Computed values

## CdSnO3 (R32)
DFT (LDA) results
elastic constant C33: 205.1 GPa
elastic constant C44: 52.05 GPa
Poisson's ratio (Voigt–Reuss–Hill average): 0.362
longitudinal wave speed cL in a polycrystal: 5.689 km/s
polycrystalline transverse sound velocity: 2.644 km/s
Debye temperature (elastic): 380.5 K
expt.: CdSnO3 (perovskite structure, Pnma): longitudinal speed of sound 6.33 km/s (polycrystal), transverse speed of sound 3.38 km/s (polycrystal)

## magnesium zinc selenide (MgZn2Se3) (Imm2, #44)
WC results
volume per atom: 24.3 Å^3/atom

## NiPdSi (F-43m)
DFT-PBE results
density of states N(E) averaged over approximately EF ± 0.2 eV: 0.655 states/eV per atom
average Fermi velocity: 4.751 10⁵ m/s

## Mg2ZnCl6, sheet
DFT-PBE results
ionization energy: 7.97 eV

## 2H-AgCoO2 (P63/mmc), +2.25% biaxial strain in the (0001) plane, other dimensions held
DFT-PBEsol results
mean NN distance: 1.972 Å
shortest Co–X distance (X in the first shell): 1.919 Å
d_max from Co to its first coordination shell: 1.919 Å

## AlB2P2Sb (P3m1, #156), at a pressure of 10 GPa
PBE+D3(BJ) results
lowest Γ-point phonon frequency excluding acoustic modes (imaginary reported as negative): 84.85 cm⁻¹

## platinum palladium silicide (PtPd5Si3) (Amm2, #38)
DFT-PBE results
d_max from Pt to its first coordination shell: 2.474 Å

## V2W2S3Se5 (Pm, #6)
DFT-PBE results
remark: doubtful
density of states N(E) averaged over approximately EF ± 0.4 eV: 0.483 states/eV per atom

## magnesium tin oxide (Mg2Sn3O5) (R3m, #160)
DFT-PBE results
density of states N(E) averaged over approximately EF ± 0.2 eV: 0.197 states/eV per atom

## aluminum indium gallium oxide (Al2InGaO6) (R3, #146), uniaxial strain ε = -1.6% along [11-20]
DFT-PBEsol results
⟨ε⊥⟩: 0.491 %

## rutile TiO2 (P42/mnm), -0.5% biaxial strain in the (001) plane
MACE-MPA-0 (machine-learned potential) results
remark: without LO-TO splitting
top zone-centre optical mode: 770 cm⁻¹
expt.: unstrained TiO2 (rutile, P42/mnm): highest zone-centre phonon 826 cm⁻¹ (single crystal, B2g mode)

## strontium cobalt hafnium oxide (SrCo2HfO6) (R-3c, #167)
PBE+U results
formation energy: -2.42 eV per atom